Calculated properties

| Compound | Symmetry | System | Method | Remark | Result |
|---|---|---|---|---|---|
| ZrSiO4 | I41/amd | Al on Si's site | DFT-HSE06 | the carriers may be the host's own; a charge may not be stable; the host's gap may be too narrow; not checked against measurements | (+1/0) charge transition level above the VBM 0.22 eV; (+1/0) charge transition level below the CBM 6.24 eV |
| Aurivillius-phase SBT | Cmc21, orthorhombic | Li_Sr | DFT-r2SCAN | - | d_min(Li–O), q = +1 2.15 Å; Li displacement from the ideal lattice site, charge state +1 0.44 Å; d_min(Li–O), q = 0 2.04 Å; Li displacement from the ideal lattice site, charge state 0 0.74 Å |
| an As dangling bond (backed by two Ga and one As) with added NH2 near the interface of Al2O3 on As-terminated GaAs(001) | - | 1.2 Å into the GaAs from interface 2, the lower As-terminated (001) face of GaAs against Al2O3 | DFT-HSE06 | one site in one model; the passivant also bonds to other atoms | total spin magnetisation in charge state -2 0.00 Bohr magnetons |
| baddeleyite (zirconium oxide) | - | Ga_Zr–C_O center, charge +2, spin 1/2, on the O site with 3 Zr at a mean 2.09 Å, about C1 symmetry, nucleus: O with 1 C at 1.34 Å and 2 Zr at 2.10 to 2.40 Å, 1.34 Å from the atom with the most spin | PBEsol on HSE06 geometries | - | ¹⁷O isotropic hyperfine coupling constant -4.47 MHz; ¹⁷O dipolar hyperfine coupling T (A∥ = a_iso + 2T) -18.6 MHz; quadrupolar coupling constant χ of oxygen-17 -6.83 MHz; net spin within the atom's Voronoi cell 0.112 electrons |
| SiH3/N(CH3)2-covered tetragonal WSi2(112) (Si-terminated, 4.0 N(CH3)2/nm²) | - | 1.24 nm² cell | r2SCAN+rVV10//rev-vdW-DF2 | the same calculation in rev-vdW-DF2 missed its lab check on clean surfaces | E_f (vs. SiH4(g), H2(g)) -0.49 eV |
| zircon-type hafnium orthosilicate | - | Ti_Hf–La_Hf center, charge +1, spin 1, about C1 symmetry, nucleus: O with 1 Si at 1.64 Å and 1 Hf at 2.07 Å, with the most spin | PBEsol on HSE06 geometries | - | ¹⁷O isotropic hyperfine coupling constant -17.3 MHz; ¹⁷O dipolar hyperfine coupling T (A∥ = a_iso + 2T) -38.1 MHz; quadrupolar coupling constant χ of oxygen-17 -6.73 MHz; net spin within the atom's Voronoi cell 0.475 electrons |
| amorphous Al2O3 on the (-201) surface of β-Ga2O3 | - | O atom (bonded to 3 Al at 1.73 to 2.15 Å; 4.5 Å from the defect's centre; 3.4 Å into the amorphous Al2O3 from the interface) at an O vacancy (charge 0; 2.6 Å into the amorphous Al2O3 from the interface) in a stack | r2SCAN ΔSCF on HSE06 geometries | atoms' shifts narrowly missed their lab check; one small model of the interface; the glass has partly ordered | O 1s core-level shift relative to the same atom in the defect-free structure -0.05 eV |
| hydroxylated monoclinic HfO2(-111) surface (2.3 terminal OH/nm², 2.3 bridging OH/nm²) | - | surface Hf atom (bonded to 6 O and H; 1.6 Å below the adsorbate-free surface's top heavy atom) beside the adsorbed product of the step O-SiH2(NHtBu)* + H2O → O-SiH2(OH)* + tBuNH2 (earlier: SiH2(NHtBu)2 binds at O-H and loses NHtBu as tBuNH2), coverage 0.76 per nm² | r2SCAN+rVV10 | the product may have lower forms | Hf-O bond length (min) 2.01 Å; maximum Hf–O bond length 2.20 Å; hafnium–hydrogen bond length 2.06 Å |
| ordered Hf0.5Zr0.5O2 | Pc, monoclinic | Cr_Hf, polar orthorhombic phase, Hf and Zr in alternate (001) planes, charge -1, spin 3/2, about C1 symmetry, nucleus: O with 1 Cr at 2.00 Å, 1 Hf at 2.03 Å and 1 Zr at 2.15 Å, 2.0 Å from the atom with the most spin | DD-PBE0 on HSE06 geometries | - | ¹⁷O isotropic hyperfine coupling constant 2.73 MHz; ¹⁷O dipolar hyperfine coupling T (A∥ = a_iso + 2T) 1.42 MHz; net spin within the atom's Voronoi cell 0.012 electrons |
| CC(O)O(a) → CO2(a) + C(a) on Ru(10-15) precovered with 14.8 × 10¹⁴ O atoms/cm² | - | 1.35 nm² cell | rev-vdW-DF2 | this method missed its lab check on clean surfaces' barriers; the layer rearranges into a higher form than its reference, and a lower one may exist; the search may have missed a lower arrangement of the layer; it binds differently on the clean surface | change in transition-state energy from the clean surface, with both energies relative to the gas 3.27 eV |
| amorphous-state HfOF2 | - | ligand transfer F* + Al(CH3)3 → CH3* + AlF(CH3)2, which hands CH3 to a top Hf atom (originally bonded to 6 F), 1.39 nm² cell | r2SCAN+rVV10 | one site of one small amorphous model | difference in zero-point energy between the transition state and the adsorbed state (TS minus adsorbed) -0.01 eV; ΔZPE of the transition state relative to the separated reactants 0.08 eV; ZPE correction to E_ads before reaction 0.09 eV; zero-point correction to ΔEr, non-interacting reactants to non-interacting products -0.01 eV |
| otherwise clean Si(001)-2×1, strained by −3.0% in its plane | - | reaction SiH3* → SiH2* + H* (decomposition of an adsorbed fragment; the group's H moves to a surface Si atom that is three or more bonds from its site, and its Si atom bonds to a surface Si atom that is two bonds from its site) at the two atoms of one dimer (Si-SiH3 and Si-H), 2.22 nm² cell | RPBE//r2SCAN+rVV10 | r2SCAN+rVV10 missed its lab check on barriers; a state with two lone dangling bonds may have a lower, spin-polarized form | reverse barrier height Eb,rev 1.37 eV |